RPBE//rev-vdW-DF2 gives the reaction Ir(Me-amd)(CO)2* → Ir(Me-amd)(CO)* + CO* on Ir(111) precovered with 15.5 Zn per nm² (1.61 nm² cell, Me-amd: N,N'-dimethylacetamidinate) an E_TS relative to the gas-phase reactant of 1.83 eV and an E_TS(covered) − E_TS(clean), both relative to the gas phase of 2.47 eV.
RPBE//rev-vdW-DF2 predicts that the reaction Ru(Me-amd)2(CO)2* → Ru(Me-amd)2(CO)* + CO* on Ru(0001) precovered with 15.7 Zn per nm² (1.59 nm² cell, Me-amd: N,N'-dimethylacetamidinate) has an E_TS relative to the gas-phase reactant of 3.00 eV.
RPBE//rev-vdW-DF2 gives the reaction SiH3N(CH3)2* → N(CH3)2* + SiH3* on Si-terminated CoSi2(111) precovered with 4.0 (Cp) per nm² (1.49 nm² cell) (remark: the layer has a lower arrangement that the search missed; the barrier may be too high, as the path starts above the reactants' lowest state; the barrier may be too low, as DFT didn't follow the whole path) an E_TS relative to the gas-phase reactant of 3.07 eV.
rev-vdW-DF2 gives Al(CH3)3* dissociation into Al(CH3)2* and CH3* on Al-precovered Mo(321) (5.4 Al/nm²) (1.11 nm² cell) (remark: this method missed its lab check on clean surfaces' barriers; the barrier may be too low, as DFT didn't follow the whole path) an E_TS relative to the gas-phase reactant of -1.60 eV.